DFT results

Formula	Space group	Case	Method	Remark	Result
YAlGeO₅	Pbam	F_O defect (next to 2 Ge), on 1 of 20 sublattice sites	DFT (LDA)	doubtful: the moment doesn't fit the electron count, so bands are partly filled on this k-mesh	total spin moment per cell 0.520 μB; highest spin magnetic moment among all atomic sites 0.064 μB
BaRh₃Ge₂	Imma	-	DFT-r2SCAN	-	length of lattice vector a 7.306 angstrom; b 10.18 angstrom; lattice constant c 5.865 angstrom
Fe₄Ir₇Ni	P-3m1	Zn_Fe defect (site 2 of 2), 25% Zn doping	PBEsol+DMFT	-	highest long-lived on-site d-electron moment in the paramagnetic (PM) phase 1.638 μB; largest instantaneous d-electron local moment 2.327 μB
L21 TiCu₂Al	-	Pt_Al defect, on 1 of 8 sublattice sites	DFT-r2SCAN	-	electronic density of states near the Fermi level (within about 0.4 eV) 0.377 states/eV per atom
HfTaVC₂	R3m	Si_C defect (next to 3 Ta and 3 V), on 1 of 14 sublattice sites	DFT-PBEsol	-	ΔE_sub 2.8 eV
Ga₃BN₃P(11-20) slab	P3m1	slab thickness = 6.4 Å	DFT-HSE06	-	VBM depth below vacuum 5.7 eV
W₅MoIr₅Cu	Pm	Ir_W⁰ defect (site 3 of 5), relative to the pure elements, supercell of 24 atoms	optB86b-vdW	doubtful: it includes the strain energy of another functional's geometry	formation enthalpy -0.1 eV
PtNiGe2	P21/m	Au substituting for Pt, 12.5% Au	rev-vdW-DF2	-	electronic density of states near the Fermi level (within about 0.4 eV) 0.364 states/eV per atom